Calculations on a neutral missing Ag atom in AgAl5Ta2 [P4/mmm] (32-atom cell) with DFT (PBE) yield an electronic density of states near the Fermi level (within about 0.4 eV) of 0.573 states/eV per atom.

With revPBE, we obtain for S3SeSnV [P2_1/m] an electronic density of states near the Fermi level (within about 0.4 eV) of 0.562 states/eV per atom, a spin polarisation of the electronic states near the Fermi level of 50.64 % and a maximum spin magnetic moment on a single atom of 0.940 μ_B.

Calculations on GeNi2SiSr2 [Pmm2] with DFT (PBEsol) yield an electronic density of states near the Fermi level (within about 0.4 eV) of 0.802 states/eV per atom.

With r2SCAN meta-GGA, we obtain for substitutional P on the Si site (site 4 of 4) in ordered Si0.5Sn0.5 [P1] (1 in 16) (remark: doubtful) an electronic density of states near the Fermi level (within about 0.4 eV) of 0.138 states/eV per atom.

Calculations on a neutral missing Ta atom in C2TaW [Pmm2] (32-atom cell) with r2SCAN meta-GGA yield an electronic density of states near the Fermi level (within about 0.4 eV) of 0.425 states/eV per atom.

With PBE+D3(BJ), we obtain for a neutral missing Ta atom (site 4 of 4) in SSeTa [P3m1] (36-atom cell) an electronic density of states near the Fermi level (within about 0.4 eV) of 0.558 states/eV per atom.

With WC, we obtain for C3MoSi2 [P3m1] an electronic density of states near the Fermi level (within about 0.4 eV) of 0.336 states/eV per atom.

With r2SCAN meta-GGA, we obtain for a neutral missing Mo atom (6-fold site) in C3Hf2Mo2 [R3m] (28-atom cell) an electronic density of states near the Fermi level (within about 0.4 eV) of 0.449 states/eV per atom.

Calculations on substitutional Nb on the Ta site in AlB2-type B2Ta (under +0.75% of biaxial strain in the (0001) plane, 1 in 8) with DFT (PBE) yield an electronic density of states near the Fermi level (within about 0.4 eV) of 0.322 states/eV per atom.

With DFT-LDA, we obtain for ordered HfS1.5Se0.5 [P3m1] (remark: doubtful) an electronic density of states near the Fermi level (within about 0.4 eV) of 0.237 states/eV per atom.

With PBE+SOC, we obtain for BiIn [P4/nmm] an electronic density of states near the Fermi level (within about 0.4 eV) of 0.317 states/eV per atom.

With DFT (PBEsol), we obtain for CoNi3Si2 [Pmc2_1] an electronic density of states near the Fermi level (within about 0.4 eV) of 0.520 states/eV per atom.

Calculations on LaPt5 [P6/mmm] with DFT (PBEsol) yield an electronic density of states near the Fermi level (within about 0.4 eV) of 0.672 states/eV per atom.

With PBE+D3(BJ), we obtain for neutral antisite Al on the Cu sublattice in AlCu [R-3m] (32-atom cell) an electronic density of states near the Fermi level (within about 0.4 eV) of 0.307 states/eV per atom.

Calculations on hcp In with WC yield an electronic density of states near the Fermi level (within about 0.4 eV) of 0.476 states/eV per atom.

Calculations on CHf5N2P2 [Cm] with r2SCAN meta-GGA yield an electronic density of states near the Fermi level (within about 0.4 eV) of 0.302 states/eV per atom and an enthalpy of mixing ΔH_mix from the I4/m end members Hf5CN4 and Hf5CP4 of 207.4 meV atom⁻¹.

With optB86b-vdW, we obtain for substitutional vanadium on the Hf site in AlB2-type B2Hf (1 in 8) an electronic density of states near the Fermi level (within about 0.4 eV) of 0.172 states/eV per atom.

With DFT (PBE), we obtain for neutral antisite Al on the Sb sublattice in AlInPSb [R3m] (28-atom cell) an electronic density of states near the Fermi level (within about 0.4 eV) of 0.330 states/eV per atom.

With r2SCAN meta-GGA, we obtain for Co2NiPt [Pmmm] an electronic density of states near the Fermi level (within about 0.4 eV) of 0.826 states/eV per atom, a spin polarisation of the electronic states near the Fermi level of -67.20 % and a maximum spin magnetic moment on a single atom of 2.060 μ_B.

Calculations on substitutional P on the Te site (site 4 of 8) in Mo3Te8V [Pm] (1 in 16) with r2SCAN+D3(BJ) yield an electronic density of states near the Fermi level (within about 0.4 eV) of 0.386 states/eV per atom.

With DFT (PBEsol), we obtain for ordered Hf0.5Ti0.5Si2 [F222] an electronic density of states near the Fermi level (within about 0.4 eV) of 0.338 states/eV per atom.

Calculations on Ti2AlC MAX phase [P63/mmc] with AM05 yield an electronic density of states near the Fermi level (within about 0.4 eV) of 0.407 states/eV per atom.

Calculations on substitutional P on the C site (next to 6 W) in C2N2TiW3 [P3m1] (1 in 8) with DFT (PBEsol) yield an electronic density of states near the Fermi level (within about 0.4 eV) of 0.358 states/eV per atom.

With DFT (PBE), we obtain for As substituting for Ge (site 1 of 5) in Mo4Ge5Si3 [Pm] (20% As) an electronic density of states near the Fermi level (within about 0.4 eV) of 0.234 states/eV per atom.

With DFT (PBEsol), we obtain for neutral antisite Ge on the Si sublattice (site 1 of 5) in C3Ge2Si5 [Cm] (30-atom cell) an electronic density of states near the Fermi level (within about 0.4 eV) of 0.172 states/eV per atom.

Calculations on substitutional B in Ge-I (1 in 32) with GFN1-xTB (tight binding) yield an electronic density of states near the Fermi level (within about 0.4 eV) of 0.179 states/eV per atom.

Calculations on substitutional P on the Ta site (site 2 of 2) in CTa [P6_3mc] (1 in 16) with LAK yield an electronic density of states near the Fermi level (within about 0.4 eV) of 0.300 states/eV per atom.

With r2SCAN+D3(BJ), we obtain for substitutional P on the S site (next to 3 V) in S2Se2VW [P3m1] (25% P) an electronic density of states near the Fermi level (within about 0.4 eV) of 0.270 states/eV per atom, a spin polarisation of the electronic states near the Fermi level of -15.41 %, a cell spin magnetic moment of 0.965 μ_B and a maximum spin magnetic moment on a single atom of 1.035 μ_B.

With WC, we obtain for FeMnPdSi [F-43m] an electronic density of states near the Fermi level (within about 0.4 eV) of 0.459 states/eV per atom, a spin polarisation of the electronic states near the Fermi level of 44.15 % and a maximum spin magnetic moment on a single atom of 3.276 μ_B.

With rev-vdW-DF2, we obtain for NbMoS3Se [P3m1] an electronic density of states near the Fermi level (within about 0.4 eV) of 0.382 states/eV per atom.

With DFT (PBE), we obtain for Sn substituting for Nb in WC-type NbN [P-6m2] (under +0.75% of biaxial strain in the (0001) plane, 12.5% Sn) an electronic density of states near the Fermi level (within about 0.4 eV) of 0.187 states/eV per atom.

Calculations on a neutral Al vacancy in RuAl [R-3m] (under -1.5% of biaxial strain in the (111) plane, 32-atom cell) with DFT (PBEsol) yield an electronic density of states near the Fermi level (within about 0.4 eV) of 0.815 states/eV per atom.